Calculated properties

Crystal  Symmetry  Theory  Magnetic moment [μB per atom]
Cs3NaTi2Cl9  C2/m  r2SCAN+U+rVV10  0.00
RhFeYSi2  I-4m2  r2SCAN  0.00
GaCo3La2  Fmmm  r2SCAN  0.00
Gd6TeO12  R-3  r2SCAN  0.00
TaNiAl  Amm2  r2SCAN  0.00
NaTl2CeBr6  P21/c  r2SCAN+U  0.10
PaNaKTe3  P2_1/m  r2SCAN+rVV10  0.00
Y2ScCu  Pnma  r2SCAN  0.00
GaInBa4  P4/mmm  r2SCAN+rVV10  0.00
Ni4Bi3LaO12  P1  r2SCAN+U  0.00
Tl2ReF7  C2/c  r2SCAN  0.20
Fe2Zr2Si2C  C2/m  r2SCAN  0.00